First-principles data

| formula | space group | functional | V/N [Å³ per atom] |
|---|---|---|---|
| CsCuSe4 | P2_1 | r²SCAN | 37.4 |